{"formula": "free-standing (100) slab of tetragonal (P42/nmc) HfO2 with 8 cation layers", "case": "planes indexed using lattice constants 3.6, 3.6, 5.2 Å, after adsorption of 2 H2O on each face of the 37 Å² cell", "xc": "r²SCAN+rVV10", "remark": "not checked against measurements", "avg. bond length (cation layer no. 1 from the surface, top/bottom avg.) [Å]": 2.105, "avg. bond length (cation layer no. 2 from the surface, top/bottom avg.) [Å]": 2.154, "avg. bond length (cation layer no. 3 from the surface, top/bottom avg.) [Å]": 2.137, "avg. bond length (cation layer no. 4 from the surface, top/bottom avg.) [Å]": 2.143}
{"formula": "freestanding ZrO2 membrane with (111) faces and 5 cation layers, derived from the monoclinic P21/c polymorph", "case": "surface oxygen replaced by chlorine (2 Cl per O), 1 O exchanged per side per 49 Å²", "xc": "r²SCAN+rVV10", "remark": "not checked against measurements", "average bond length in cation layer 1 from the surface with the higher vacuum level [Å]": 2.158, "average bond length in cation layer 2 from the surface with the higher vacuum level [Å]": 2.138, "average bond length in cation layer 3 from the surface with the higher vacuum level [Å]": 2.142, "average bond length in cation layer 4 from the surface with the higher vacuum level [Å]": 2.146, "average bond length in cation layer 5 from the surface with the higher vacuum level [Å]": 2.173}